Computed values

## Sb2SSeI2 in Pm, sheet, 3 layers
HSE06+D3(BJ) results
mean electron effective mass: 0.27 m_e

## monoclinic As4Ga3In3P2 in Pm, no. 6
PET-OMat-S (machine-learned potential) results
longitudinal speed of sound in a polycrystal: 4.491 km/s
transverse speed of sound in a polycrystal: 2.549 km/s
elastic Debye temperature: 286.4 K

## tetragonal CdCsLiTe2(100) slab in I-4m2, no. 119, 6.9 Å thick layer
DFT (PBEsol) results
ionization energy: 4.32 eV

## Ru2Co2CuAl5 in P4/mmm, neutral Ru-on-Al antisite (next to 6 Al, 4 Cu and 4 Ru), 40-atom cell, from the pure elements
DFT (LDA) results
remark: doubtful: it includes the strain energy of another functional's geometry
formation energy: 1.98 eV

## TaPtS2Se2 in Cm, sheet, 1 layer
DFT (r2SCAN) results
remark: doubtful: it includes the strain energy of another functional's geometry
formation energy: -0.67 eV/atom

## tetragonal AuCa2Pt(110) slab in P4/mmm, no. 123, 5.0 Å thick layer
r2SCAN+SOC results
work function: 2.66 eV

## hexagonal gadolinium oxysulfide in P-3m1, no. 164
DFT (PBEsol) results
net magnetic moment: 2.80 μB/atom

## NbW8, thin (100)-oriented layer, around 10 angstroms thick, outermost tungsten swapped out for molybdenum
DFT (r2SCAN) results
remark: doubtful
density of states within about 0.2 eV of the Fermi level: 0.755 states/eV per atom

## orthorhombic TaTiW2(010) slab in Imm2, no. 44, 9.0 Å thick layer
r2SCAN+rVV10 results
remark: doubtful: it includes the strain energy of another functional's geometry
surface energy: 3.08 J/m2

## akimotoite (magnesium metasilicate) in R-3, no. 148, Hf(Mg) defect, on 1 of 14 sublattice sites
DD-r2SCANH results
remark: doubtful: differences from other cells or methods may come from unequal k-meshes, smearings or other settings
largest spin moment on one atom: 1.383 μB

## orthorhombic Co2GeMn2Si in Pmn2_1, no. 31
PBEsol+DMFT results
largest lasting moment of a d shell in the paramagnet: 3.130 μB
largest instantaneous moment of a d shell: 3.373 μB

## hexagonal Ge6HfMn6 in P6/mmm, no. 191
DFT (r2SCAN) results
lattice constant a: 5.096 Å
lattice constant c: 8.130 Å

## La2RhAs2 in P63/mmc, (11-20) surface, 8.5 Å film
SOGGA results
remark: doubtful: it includes the strain energy of another functional's geometry
surface energy: 1.23 J/m2

## trigonal Ag2As2CaSr in P-3m1, no. 164, As(i)^× defect, 24-atom host supercell, chemical potentials taken from the elemental phases
DFT (PBEsol) results
formation energy: 1.61 eV

## Pt4SSe4Te3 in Cm, neutral Se vacancy (site 4 of 4), 24-atom cell
BEEF-vdW results
density of states within about 0.4 eV of the Fermi level: 0.334 states/eV per atom

## tetragonal GeIr2LaP in P4/nmm, no. 129
DFT (r2SCAN) results
lattice constant a: 4.177 Å
lattice constant c: 10.12 Å

## hexagonal LuO6ScY2(11-20) slab in P-6m2, no. 187, 3.6 Å thick layer
HSEsol+SOC results
computed smallest direct gap: 4.654 eV

## trigonal AgMg7Pd2(11-20) slab in P3m1, no. 156, 9.2 Å thick layer
r2SCAN+rVV10 results
remark: doubtful
density of states within about 0.2 eV of the Fermi level: 0.408 states/eV per atom

## orthorhombic In3Ir2TiZr2 in Amm2, no. 38, Ta(Zr) defect, on 1 of 6 sublattice sites
hybrid DFT (HSE06) results
remark: doubtful
substitution energy: 1.36 eV

## tetragonal Ag2Ba3Mg in P4/mmm, no. 123, Au(Ag) defect, on 1 of 8 sublattice sites
MS-PBEl results
remark: doubtful: it includes the strain energy of another functional's geometry
substitution energy: -0.90 eV

## cubic Br6K2Ru in Fm-3m, no. 225, Ru(Br)^× defect, 36 atoms/cell
DFT (r2SCAN) results
mean outward shift of the defect site's first shell of neighbours: -2.135 Å
largest shift of a host atom: 2.135 Å

## trigonal Al3Ge2Sc3Zn in P31m, no. 157
EV93 results
density of states within about 0.4 eV of the Fermi level: 0.451 states/eV per atom

## tetragonal Hf7NbRh2Zn2 in P4mm, no. 99, middle impurity pair
DFT (r2SCAN) results
remark: doubtful
interaction energy of the pair (negative for attraction): 0.017 eV

## monoclinic Ga3In2PSb4 in Cm, no. 8, Se(Sb) defect (next to 1 Ga and 3 In), on 1 of 12 sublattice sites
DFT (r2SCAN) results
lattice constant a: 7.565 Å
lattice constant b: 4.361 Å
lattice constant c: 18.03 Å
mean distance from the doped site to its 4 nearest neighbours: 2.691 Å
change in volume per atom: -0.404 %

## hexagonal Al3Ca3NiSi2 in P-62m, no. 189
PET-OMat-S (machine-learned potential) results
shear modulus (Hill average): 56.23 GPa
Young's modulus (Hill average): 132.5 GPa
elastic constant C11: 131.1 GPa
elastic constant C12: 30.78 GPa
elastic constant C13: 40.74 GPa
elastic constant C33: 131.6 GPa

## orthorhombic LaPt4Si4Th in Cmmm, no. 65
SevenNet-l3i5 (machine-learned potential) results
formation energy: -1.05 eV/atom

## trigonal Co3Fe2Ge(10-10) slab in P-3m1, no. 164, 3.4 Å thick layer
HISS results
computed band gap: 0.00 eV

## Pt2AgB in P21/m, Pb substituting for Ag, 1 in 8
PET-OMAD-S (machine-learned potential) results
substitution energy: 0.61 eV

## B2 ruthenium monosilicide, Cr(Ru) defect, on 1 of 16 sublattice sites
LAK results
remark: doubtful: it includes the strain energy of another functional's geometry
substitution energy: 1.62 eV

## ZrNi2Cu in I4/mmm
DFT (PBEsol) results
volume: 13.1 Å³/atom

## Ni2Pt7, thin (11-20)-oriented layer, roughly 7 Å in thickness, corresponding to a {211} face of the cubic parent
hybrid DFT (HSE06) results
remark: doubtful
work function: 5.37 eV

## tetragonal InRh2Y3(110) slab in P4/mmm, no. 123, 7.2 Å thick layer
DFT (PBEsol) results
work function: 3.54 eV